DFT results

When the reaction CH3N* → CH2N* + H* on Ru/Si-terminated CsCl-type RuSi(110) is calculated with rev-vdW-DF2 (remark: this method missed its lab check), the transition-state energy relative to the adsorbed reactant is 0.86 eV.
We ran harmonic transition-state theory on rev-vdW-DF2 on the reaction P2* → 2 P* on Al/Ir-terminated IrAl(110) (remark: this method missed its lab check on barriers; no saddle, and the path may rise further) and found that its log10 of the reverse rate constant in s⁻¹ at 300 °C, per site at unit coverages is 11.3.
We ran r2SCAN on an O atom (bonded to 2 In and 2 Ga at 1.86 to 2.42 Å) in a-InGaZnO4 (low density, 5.24 g/cc) (no defects, quench #2) (remark: such values missed their lab check; a learned potential made the glass; the sign means little, as η is near 1) and found that its ¹⁷O QCC (C_Q) is 2.66 MHz and its EFG asymmetry parameter η is 1.
When the O atom (of those within 4 Å) whose 1s level changes most at an O vacancy holding one H (charge +1) in amorphous phase of In-Ga-Zn-O with 1:1:4 cation stoichiometry is calculated with LAK on r2SCAN geometries (remark: such values missed their lab check; a learned potential made the glass; some sites include a lasting rearrangement of the glass), the size of the quadrupole coupling C_Q of ¹⁷O (mean over the 3 sites where it's bonded to 4 Zn) is 1.62 MHz.
We ran HSE06 on the Cu_i defect in rhombohedral BTO (remark: a lower state may be missing; less sure for a partly filled d or f shell; the host's gap is unsure; this method missed its lab check) and found that its (+2/+3) triple donor level above the valence band is 1.24 eV, its (+2/+3) triple donor level below the conduction band is 3.05 eV, its (+1/+2) double donor level above the valence band is 2.68 eV and its (+1/+2) double donor level below the conduction band is 1.61 eV.
When an unsupported monoclinic θ-Al2O3(001) film (C2/m, 6 cation layers) (1 NH3 adsorbed per side per 34 Å², (2×1) surface unit cell, indices of the 11.8 × 2.9 × 5.6 Å bulk cell) is calculated with r2SCAN+rVV10 (remark: not checked against measurements; sensitive to the arrangement of H), the absolute vacuum-level difference between the two surfaces is 0.00 eV and the Δ(E_vac − E_VBM) relative to the bare film (bulk VBM, mean of the two faces) is -1.12 eV.
We ran HSE06 on r2SCAN geometries on a Zn atom (bonded to 4 O at 1.91 to 2.05 Å) in amorphous In-Ga-Zn oxide (In:Ga:Zn = 1:3:6) (defect-free, quenched sample 3) (remark: such values missed their lab check; a learned potential made the glass) and found that its ⁶⁷Zn quadrupole coupling C_Q (eQV_zz/h) is 19.2 MHz.
When an isolated system of one neutral barium atom and one neutral bismuth atom (stationary Ba atom bombarded by Bi at the stated lab energy, classical treatment, repulsive wall only, lowest state found) is calculated with scalar-relativistic r2SCAN (remark: not checked against measurements), the −(1/N)(dE/dx)_n at E = 252 eV is 816 eV Å², the −(1/N)(dE/dx)_n at E = 757 eV is 1540 eV Å², the −(1/N)(dE/dx)_n at E = 2522 eV is 2910 eV Å² and the −(1/N)(dE/dx)_n at E = 7565 eV is 4840 eV Å².
We ran rev-vdW-DF2//r2SCAN+rVV10 on HfCl4 adsorbed on a full inhibitor layer of butanoic acid (bound by nPrCOOH + OH* → C4H7O2* + H2O; 3.4 per nm²) on amorphous SiO2 with 4.1 OH per nm² (1.45 nm² cell) (remark: not checked against measurements; one patch of a glass that a learned potential made; the slab has a lower form) and found that its adsorption energy for molecular (undissociated) adsorption, negative if favorable is -1.37 eV.
When adsorbed W(OH) on W(110) is calculated with rev-vdW-DF2 (remark: this method missed its lab check), the formation energy relative to W(s), H2O(g) and H2(g) is -0.14 eV.
When Ni interstitial in a-SiO2 (averaged over the lowest-energy site in each cell) is calculated with DD-PBE0 on r2SCAN geometries (remark: not checked against measurements; a learned potential made the glass), the (+1/+2) double donor level above the valence band is 4.55 eV and the (-1/+1) transition level above the valence band is 7.44 eV.
We ran optB88-vdW//rev-vdW-DF2 on a (3 1 1) slab of cubic PtAl2 (platinum dialuminide) [#225] (outer planes as cut: Al/Pt/Al/Al at depths of 0.0/0.4/0.9/1.8 Å) (remark: not checked against measurements; the surface reconstructs far from this termination) and found that its work function is 4.47 eV.
We ran RPBE//r2SCAN+rVV10 on the reaction Pt(MeCp)Me3 → C9H15Pt* + H* (dissociative adsorption) on Ir(111), with a quarter layer of O in fcc hollows (2×2) (in-plane supercell area 1.02 nm²) (remark: not checked against measurements) and found that its E_ads of the unreacted molecule (negative = bound) is 0.26 eV, its reaction energy relative to the separated reactants is 0.79 eV and its reaction energy relative to the separated reactants, product at the best site found is 0.83 eV.
When Y on Al's site next to a vacancy of Al in wurtzite AlN [P63mc] (net spin 2 μB at charge -1 and 1 μB at charge -2, in a metastable form at charge -2) is calculated with HISS (remark: such values missed their lab check), the lattice relaxation energy in charge state -1, starting from the relaxed structure of charge state -2 is 0.91 eV, the HR factor, q = -1, starting at the q = -2 geometry is 17, the effective phonon frequency ħΩ for charge state -1 in the -1/-2 configuration coordinate diagram is 46 meV, the lattice relaxation energy in charge state -2, starting from the relaxed structure of charge state -1 is 0.92 eV, the HR factor, q = -2, starting at the q = -1 geometry is 18 and the effective phonon frequency ħΩ for charge state -2 in the -1/-2 configuration coordinate diagram is 46 meV.
When 3C-silicon carbide is calculated with rev-vdW-DF2 (remark: not checked against measurements), the harmonic formation enthalpy at 298 K is -0.268 eV atom⁻¹.
We ran r2SCAN+rVV10 on Si-doped, O-deficient polar orthorhombic Pca2_1 ZrO2 with Si on 6.25% of cation sites and uncompensated vacancies on 1.56% of O sites (zero stress, single Zr30Si2O63 SQS, homogeneous polarization switching via the tetragonal phase) and found that its volume per cation site (TS) is 33.83 Å3 and its calculated band-gap energy (at the transition state) is 1.27 eV.
We ran LAK on r2SCAN geometries on an O atom (bonded to 3 Ga; 2.48 Å from the defect) at interstitial H (charge -1; as H on metal; nearest metals Ga at 1.6 Å, Ga at 1.7 Å, Ga at 2.5 Å, Ga at 2.6 Å and Ga at 3.2 Å) in amorphous Ga2O3 (remark: such values missed their lab check; a learned potential made the glass; usually not the lowest form at this charge) and found that its ¹⁷O QCC (C_Q) is 4.78 MHz.
We ran PBE0-D3(BJ)//ωB97X-D3(BJ) on the gas-phase dissociative electron attachment e⁻ + RuCpCl(CO) → RuCl(CO) + Cp⁻ (remark: not checked against measurements; a ground state's spin is unsure) and found that its thermochemical onset at 0 K is 2.18 eV.
We ran r2SCAN on an O atom (bonded to 1 In, 1 Ga and 1 Zn; 2.99 Å from the defect) at an O vacancy holding two H (charge 0; as two H on metals; the missing O was bonded to 1 Ga and 3 Zn; nearest metals Zn at 1.7 Å, Zn at 1.9 Å, Zn at 1.9 Å, Ga at 2.4 Å and In at 3.5 Å) in amorphous phase of In-Ga-Zn-O with 1:2:1 cation stoichiometry (remark: such values missed their lab check; a learned potential made the glass; includes a lasting rearrangement of the glass) and found that its ¹⁷O QCC (C_Q) is 4.92 MHz and its EFG asymmetry parameter η is 0.15.
When the reaction cyclo[CH(SiH2)CHCHCHCH]* → cyclo[CH(SiH)CHCHCHCH]* + H* on Si-terminated C54-TiSi2(111) is calculated with harmonic transition-state theory on r2SCAN+rVV10//rev-vdW-DF2 (remark: the same calculation in rev-vdW-DF2 missed its lab check on barriers), the 200 °C forward rate constant, log10(k/s⁻¹) is 9.5, the 300 °C forward rate constant, log10(k/s⁻¹) is 10.1, the 400 °C forward rate constant, log10(k/s⁻¹) is 10.6 and the log10 of the reverse rate constant in s⁻¹ at 300 °C, per site at unit coverages is 7.1.
We ran r2SCAN+rVV10//rev-vdW-DF2 on H2 on the (110) surface of molybdenum precovered with 10.7 oxygen atoms per nm² (slab cell with a surface area of 1.12 nm²) (remark: the same calculation in rev-vdW-DF2 missed its lab check on clean surfaces; the layer has a lower arrangement that the search missed) and found that its surface binding energy of the adsorbate, Eb (negative if bound) is -0.36 eV.
We ran r2SCAN+rVV10 on polar orthorhombic (Pca21) ZrO2 with Y on 6.25% of the cation sites and compensating vacancies on 1.56% of the O sites ((001) film at 0% biaxial strain, one quasi-random Zr30Y2O63 cell, uniform polarization reversal through the tetragonal structure) and found that its volume per cation site (TS) is 34.27 Å3 and its calculated band-gap energy (at the transition state) is 4.09 eV.
When an O atom (bonded to Os; one of 4 alike) of gaseous osmium tetroxide (OsO4) (free molecule) is calculated with HSE06 ΔSCF on r2SCAN+rVV10 geometries (remark: its lab check passed, but lacked some of these elements), the O 1s BE (vs. E_vac, one-point calibration to experiment) is 539.43 eV and the O 1s CLS relative to O coordinated to 2 H in an isolated H2O molecule is -0.47 eV.
When the Cl_i defect in monoclinic Al7BN8 [#8] (ordered alloy, at the chemical-potential limit that minimizes the defect formation energy, μ_Cl = -1.63 eV referenced to the element) is calculated with r2SCAN with HSE06 band edges (remark: a lower state may be missing; the host itself is unstable; the chemical potentials are unsure; the guest may have taken a host atom's site; not checked against measurements), the E_f(q = +2, EF = E_VBM) is 0.81 eV, the E_f(q = +1, EF = E_VBM) is 2.16 eV and the ΔHf (EF = E_VBM + Eg/2) is 4.70 eV.
When an O atom (bonded to 1 In and 3 Zn at 1.95 to 2.22 Å) in amorphous phase of In-Ga-Zn-O with 2:1:2 cation stoichiometry (no defects, quench #3) is calculated with r2SCAN (remark: such values missed their lab check; a learned potential made the glass), the ¹⁷O QCC (C_Q) is -3.59 MHz and the EFG asymmetry parameter η is 0.62.
We ran optB88-vdW//rev-vdW-DF2 on the reaction SiCl* + H* → HCl* + Si* on Si-terminated TiSi(210) (axes b < c < a) (remark: the same calculation in rev-vdW-DF2 missed its lab check; only an estimate, as no saddle converged) and found that its activation energy Ea (reference: reactants adsorbed separately) is 1.40 eV.
When a Hf atom (bonded to 5 O at 2.02 to 2.11 Å and 1 Ru at 2.82 Å; 2.7 Å into the amorphous HfO2 from the electrode's outer plane) in a stack of amorphous HfO2 sandwiched between two Ru(0001) electrodes is calculated with r2SCAN (remark: one small model of the interface; the stack has a lower, rebuilt form), the Bader partial charge q of hafnium (ground state) is 2.58 e and the electron gain Δn at the core-hole site (bands within ~1 eV of EF) is 0.30.
When the reaction Si-N + H2 → Si-H + H-N of one molecule with one Si-N bond in a-SiBCN (8 at.% H, Si28B24N54C8H10 supercell) (at one 1.9 Å bond picked for a low product, with the attacked Si bonded to 3 N and 1 C, and the leaving N to 1 B and 2 Si at angles of 103° and 154° to the bond) is calculated with PBE0-D3(BJ) on r2SCAN+rVV10 geometries (remark: the glass is a bond-switching model; this glass's gap and easiest reactions may be those of defects), the calculated zone-center band gap of the bare supercell before adding the molecule is 4.09 eV, the calculated Γ-point electronic gap of the cell in the initial state (molecule in place, not yet reacted) is 4.30 eV, the calculated zone-centre energy gap of the cell at the reaction's saddle point is 3.87 eV and the calculated Γ–Γ gap of the periodic cell in the product configuration is 4.28 eV.
We ran ωB97M-V//PBE0-D3(BJ) on the gas-phase reaction Fe(CO)4(py) → Fe(CO)4 + pyridine (py: pyridine) (remark: this method missed its lab check; unsure, as CCSD(T) disagrees; a ground state's spin is unsure) and found that its bond-breaking enthalpy at 298 K is 101.7 kJ/mol, its Gibbs free energy change of the reaction at 298 K and 1 bar is 46 kJ/mol, its Gibbs free energy change of the reaction at 500 K and 1 bar is 5 kJ/mol and its Gibbs free energy change of the reaction at 700 K and 1 bar is -34 kJ/mol.
We ran r2SCAN on ZnO (P63mc) with Mo on 2.78% of the Zn sites (1.2×10²¹ cm⁻³) (periodic array of neutral dopants, at the undoped r2SCAN lattice, site symmetry 3m) (remark: not checked against measurements) and found that its average relative lattice constant change expected on relaxing the supercell is 0.426 %, its lattice strain Δc/c₀ at zero stress is -0.060 %, its lattice strain perpendicular to the c axis upon cell relaxation is 0.670 %, its dopant lattice expansion coefficient β = (Δa/a)/N is 3.63 Å3 and its calculated lattice-strain contribution to the doping-induced band gap change is -0.010 eV.
When the Mo_Y defect in rhombohedral yttrium oxyfluoride [#166] is calculated with DD-RSH-CAM, the closest molybdenum–oxygen distance, charge state -3 is 2.10 Å, the Mo off-site displacement, q = -3 is 1.05 Å, the closest molybdenum–oxygen distance, charge state -4 is 2.13 Å, the Mo off-site displacement, q = -4 is 0.99 Å, the closest molybdenum–oxygen distance, charge state -5 is 2.11 Å and the Mo off-site displacement, q = -5 is 0.66 Å.
We ran PBE0-D3(BJ) on the gas-phase reaction InMe2(tBu) → InHMe2 + Me2C=CH2 (remark: not checked against measurements) and found that its enthalpy change of the reaction at 298 K is 76.7 kJ/mol and its molar reaction entropy Δ_rS_m at 298 K and 1 bar is 148 J/(mol K).